bare Ru(0001) surface, inhibitor layer of p-toluidine (bound by toluidine → C7H8N* + ½ H2), 1.57 nm² cell by r2SCAN+rVV10 (remark: this method missed its lab check on layers' densities and losses) -> areal density at saturation (limit: no sites left, or further molecules bound more than 2.0 eV less strongly than the first) 1.9 molecules per nm²
TiN (100), bare, inhibitor layer of pentanenitrile (bound by BuCN → C5H8N* + ½ H2), 1.78 nm² cell by RPBE//r2SCAN+rVV10 (remark: r2SCAN+rVV10 missed its lab check on layers' densities and losses) -> areal density at saturation (limit: no sites left, or further molecules bound more than 0.5 eV less strongly than the first) 2.8 molecules per nm²
bare W(110) surface, inhibitor layer of p-toluidine (bound by toluidine → C7H8N* + ½ H2), 1.48 nm² cell by RPBE//r2SCAN+rVV10 (remark: r2SCAN+rVV10 missed its lab check on layers' densities and losses) -> areal density at saturation (limit: no sites left, or further molecules bound more than 2.0 eV less strongly than the first) 2.0 molecules per nm²
a-HfO<sub>2</sub> with a surface OH coverage of 6.7 per nm², inhibitor layer of 3-hexyne (bound by hexyne + H* → C6H11*), 1.19 nm² cell by rev-vdW-DF2//r2SCAN+rVV10 (remark: r2SCAN+rVV10 missed its lab check on layers' densities and losses; one patch of a glass that a learned potential made; this layer may not form) -> areal density at saturation (limit: no sites left, or further molecules bound more than 0.5 eV less strongly than the first) 2.5 molecules per nm²
amorphous Al2O3 with 7.2 OH per nm², inhibitor layer of butyltrihydroxysilane (bound by Si(nBu)(OH)3 + OH* → SiC4H11O3* + H2O), 1.11 nm² cell by r2SCAN+rVV10 (remark: this method missed its lab check on layers' densities and losses; one patch of a glass that a learned potential made; sensitive to the site; the slab has a lower form) -> areal density at saturation (limit: no sites left, or further molecules bound more than 1.2 eV less strongly than the first) 3.6 molecules per nm²
OH/NH-covered β-Si<sub>3</sub>N<sub>4</sub>(0001), with 6.0 OH nm⁻² and 6.0 NH nm⁻², inhibitor layer of trimethoxy(propyl)silane (bound by Si(nPr)(OMe)3 + H* → SiC5H13O2* + CH4O), 1.50 nm² cell by rev-vdW-DF2//r2SCAN+rVV10 (remark: r2SCAN+rVV10 missed its lab check on layers' densities and losses; the slab has a lower form; this layer may not form) -> areal density at saturation (limit: no sites left, or further molecules bound more than 0.5 eV less strongly than the first) 2.0 molecules per nm²
a-SiO<sub>2</sub> with a surface OH coverage of 4.1 per nm², inhibitor layer of (dimethylamino)dimethyl(octyl)silane (bound by SiMe2(nOct)(NMe2) + H* → SiC10H23* + C2H7N), 1.45 nm² cell by HSE06-D3(BJ)//r2SCAN+rVV10 (remark: r2SCAN+rVV10 missed its lab check on layers' densities and losses; one patch of a glass that a learned potential made; the slab has a lower form) -> areal density at saturation (limit: no sites left, or further molecules bound more than 0.6 eV less strongly than the first) 2.8 molecules per nm²
bare Cu(111), inhibitor layer of chlorotrimethylsilane (bound by SiMe3Cl → SiC3H9* + Cl*), 1.48 nm² cell by rev-vdW-DF2//r2SCAN+rVV10 (remark: r2SCAN+rVV10 missed its lab check on layers' densities and losses; this layer may not form) -> areal density at saturation (limit: no sites left, or further molecules bound more than 0.5 eV less strongly than the first) 2.0 molecules per nm²